Computed values

At the PBEsol level, FeZn3O4 [Amm2] (parallel spins) shows a net moment of 0.52 μB per atom.
According to WC, BaFeSbO6 [P312] (ferromagnetic order) has a largest spin moment on one atom of 2.289 μB.
At the MACE-MPA-0 (machine-learned potential) level, Ag6SbPTe6 [R3m] shows a lowest optical phonon at the zone centre (negative if imaginary) of 13.07 cm⁻¹.
At the SevenNet-0 (machine-learned potential) level, Mn9Cd3CN2 [P-3m1] (remark: without LO-TO splitting) shows a top optical phonon of 476 cm⁻¹.
At the r2SCAN level, La3LuSc2O9 [P3m1] ((0001) biaxial strain, ε = -3%) shows a calculated smallest direct gap of 3.369 eV.
According to MACE-MPA-0 (machine-learned potential), Cd4Te3S [Amm2] has a volume of 35.6 Å³ per atom.
When BiFeO3 (perovskite) is measured, the saturation moment per atom is 0.01 μB (in a saturating field, 5 K, weak ferromagnetism of canted antiferromagnet, epitaxial film, SQUID magnetometry). At the WC level, R-phase BiFeO3 ((11-20) biaxial strain, ε = +2%) shows a net moment of 0.00 μB per atom.
At the PBEsol level, URh2Ge2 [I4/mmm] (+2.4% [100] uniaxial strain, lateral dimensions fixed) shows a mean distance to the nearest neighbour of 2.585 Å, a shortest distance from Rh to its first shell of neighbours of 2.446 Å and a longest distance from Rh to its first shell of neighbours of 2.461 Å.
According to optPBE-vdW, ZrMoSi [Pnma] (remark: doubtful: it includes the strain energy of another functional's geometry) has an energy of formation of -0.67 eV per atom.
At the SevenNet-0 (machine-learned potential) level, Cu7Pb [Fm-3m] shows a shear modulus (Hill average) of 26.85 GPa, a Young's modulus (Hill average) of 74.19 GPa, an elastic constant C11 of 124.5 GPa, an elastic constant C12 of 94.07 GPa, an elastic constant C44 of 39.24 GPa and a Poisson's ratio (Hill average) of 0.381.
At the PBEsol level, WRu6Al5 [Cmmm] shows a lowest optical phonon at the zone centre (negative if imaginary) of 114.3 cm⁻¹.
At the MACE-MPA-0 (machine-learned potential) level, Na2Li2SrP2 [R-3m] shows a shear modulus (Hill average) of 29.84 GPa, a Young's modulus (Hill average) of 72.34 GPa, an elastic constant C11 of 93.82 GPa, an elastic constant C12 of 27.12 GPa, an elastic constant C13 of 18.49 GPa and an elastic constant C33 of 67.57 GPa.
According to HSE06, MnFe5CoGe [P2/m] ((100) biaxial strain, ε = +1%) has a density of states within about 0.4 eV of the Fermi level of 0.387 states/eV per atom, a spin polarisation near the Fermi level of -43.10 % and a largest spin moment on one atom of 3.676 μB.
According to PBEsol, NiAg2Sn4 [C2/m] has a volume of 20.8 Å³ per atom.
According to r2SCAN, Mg5Cu3 [Cmmm] has a density of states within about 0.2 eV of the Fermi level of 0.294 states/eV per atom.
According to rVV10, NbSn2Se2S4 [C2/m] ((001) biaxial strain, ε = -0.75%) has a volume of 23.8 Å³ per atom.